Computed values

## BSe (space group Fmm2)
RPA@r2SCAN results
energy relative to the R3m structure: 3.62 meV/atom